At the PBEsol level, In2Rh2LaB in P4/mmm shows an electronic density of states near the Fermi level (within about 0.2 eV) of 0.921 states/eV per atom, a second-order elastic constant C11 of 235.3 GPa, a second-order elastic constant C12 of 75.50 GPa, a second-order elastic constant C13 of 87.21 GPa, a second-order elastic constant C33 of 163.5 GPa and a second-order elastic constant C44 of 68.07 GPa.
At the optB88-vdW level, ZrAgAl2 in P4/mmm (on the lattice of ZrCuAl2) shows an electronic density of states near the Fermi level (within about 0.2 eV) of 0.386 states/eV per atom and a ⟨vF⟩ of 5.766 10⁵ m/s.
At the HSE06 level, CdZn2HgSSe3 in Cm shows an atomic volume of 25.1 Å^3/atom.
At the r²SCAN level, Ag2Hf in P4/nmm (under 2.5 GPa pressure) (remark: without LO-TO splitting) shows a maximum zone-center phonon frequency (no LO-TO splitting) of 171 1/cm.
According to PBEsol+DMFT, NbSn2Te2 in I4/mmm has a highest long-lived on-site d-electron moment in the paramagnetic (PM) phase of 0.156 μB, a max. instantaneous d moment of 1.807 μB and a mass enhancement m*/m of 1.070.
At the HSE06 level, BaIrSiO6 in P312 (-1% uniaxial strain along [11-20]) shows an atomic volume of 13.7 Å^3/atom.
At the r²SCAN level, ZnHfN2 in P3m1 shows a calculated bandgap energy of 2.64 eV.
At the PBEsol level, In3NAs2 in P3m1 (remark: without LO-TO splitting) shows a maximum zone-center phonon frequency (no LO-TO splitting) of 484 1/cm.